Simulation summary

When a (110) film of YSc2N3 (film thickness ~9 Å, {100}-oriented with respect to the parent cubic axes, In in place of the outermost Y) is calculated with r²SCAN+D3(BJ)-ATM, the E_vac − E_CBM is 3.37 eV.